Crystal  Space group  Case  Method  Remark  Result
CaRhGeSi2  I4mm  on the lattice of SrRhGeSi2  r2SCAN  -  resistivity from phonons at 300 K (in the basal plane) 48.35 μΩ cm; resistivity from phonons at 300 K (along c) 41.11 μΩ cm; electron-phonon coupling constant λ 0.736; electrons' mean free path at 300 K 4.372 nm
TiGeO4  I-4m2  -3% biaxial strain in the (001) plane  PBEsol  -  energy relative to the unstrained cell 19.27 meV/atom; mean in-plane stress, positive in tension -9.381 GPa
Ca3CdO4  Pmmm  -0.5% biaxial strain in the (001) plane  PBEsol  -  static dielectric constant 16.1
YAlF6  Fm-3m  +3% biaxial strain in the (001) plane  LDA  -  energy relative to the unstrained cell 22.34 meV/atom; mean in-plane stress, positive in tension 7.337 GPa
Rb2ZnO2  Ibam  on the lattice of K2ZnO2  PBEsol  without LO-TO splitting  highest zone-center phonon 513 cm⁻¹
ordered In0.25Ga0.25Al0.5P0.5Sb0.5  P2  -1.2% biaxial strain in the (001) plane  r2SCAN  -  energy relative to the unstrained cell 2.378 meV/atom; mean in-plane stress, positive in tension -1.253 GPa
wolframite-type ScNbO4  -  -  HSE06+BSE  -  binding energy of the lowest direct exciton 0.652 eV; energy of the lowest bright exciton 4.638 eV; refractive index at 589 nm with excitons 2.347
TiRuO3  R-3  -  PBEsol+DMFT  -  calculated band gap 1.42 eV
ordered SrSe0.8Te0.2  Immm  +2.4% uniaxial strain along [001]  PET-OMat-S (machine-learned potential)  -  volume 33.0 Å³ per atom
IrRuGe  P-62m  -  PBEsol+SOC  doubtful: it includes the strain energy of another functional's geometry  formation energy 0.03 eV per atom
ScCo2ZnGe2  P-3m1  -  r2SCAN  -  resistivity from phonons at 300 K (in the basal plane) 16.99 μΩ cm; resistivity from phonons at 300 K (along c) 35.30 μΩ cm; electron-phonon coupling constant λ 0.290; electrons' mean free path at 300 K 6.519 nm
Mg3InN  Pm-3m  -  PBEsol  -  volume 16.5 Å³ per atom